Computed values

| Formula | Symmetry | Case | Functional | Remark | Result |
|---|---|---|---|---|---|
| GaInZnO4 | R3m, No. 160 | Ir incorporated on the Ga sublattice | DD-RSH-CAM | - | photoluminescence linewidth at room temperature for recombination of a valence-band hole with the defect in charge state 0 0.64 eV |
| a-HfO2 (6.7 OH/nm²) | - | reaction O-H* + Hf(NMe2)4 → O-Hf(NMe2)3* + HNMe2 (Hf(NMe2)4 = tetrakis(dimethylamido)hafnium) at a full inhibitor layer of ethanol (bound by EtOH + OH* → C2H5O* + H2O; 5.9 per nm²), less one molecule per cell,, 1.19 nm² surface unit cell, gas-phase pressure of 10 Pa | transition-state theory on rev-vdW-DF2//r2SCAN+rVV10 | not checked against measurements; an unconfirmed saddle; one patch of a glass that a learned potential made; with estimated vibrations | activation energy for reaction out of the adsorbed state from the Arrhenius equation at 250 °C 1.15 eV; log10 of the forward rate constant from the adsorbed state (s⁻¹) at 250 °C -1.2; log10 of the reverse rate constant in s⁻¹ at 250 °C 13.0; log10 of the reaction probability at 250 °C -14.6 |